DFT results

crystal; space group; system; theory; result
O₆Sc₂U; #162; -; DD-r²SCANH with spin-orbit coupling; Eg^dir − Eg (DD-r2SCANH) 0.05 eV
Ag₄AlO₂Pd; #164; -; DFT-r2SCAN; magnetic moment per atom 0.00 μB per atom
Ti3Sb; Pm-3n; -; DFT-r2SCAN; "calculated density 6.17 g/cm^3; E_hull (compound itself excluded from the hull) -35 meV/atom; cohesion energy 4.59 eV atom⁻¹; DOS at EF 0.64 per eV per atom"
Mo2Se; P4/nmm; -; r²SCAN+rVV10; "maximum plasma frequency over all directions 5.46 eV; in-plane averaged ωp 5.46 eV"
C₄LuRhSc₂; #71; -; DFT-r2SCAN; "calculated density 7.17 g/cm^3; E_hull (compound itself excluded from the hull) 34 meV/atom; cohesion energy 6.60 eV atom⁻¹; DOS at EF 0.35 per eV per atom"
Cu₃S₂Te₂V; #35; temperature: 300; Boltzmann equation in PET-OMat, on a structure that the potential relaxed and DFT didn't; "relative coherence contribution to the lattice thermal conductivity at 300 K (BTE, machine-learned potential) 1 %; MLIP-BTE ratio of four-phonon to total scattering for heat-conducting modes at T = 300 K 15 %; MFP below which phonons contribute 50% of κ_lat at 300 K (ML potential, BTE) 93.9 nm"
AuCs₂CuS₄; #38; -; DFT-r2SCAN; magnetic moment per atom 0.00 μB per atom
CrB-type AlHf; -; -; linear response in PBEsol; electron-phonon coupling parameter λel-ph 0.45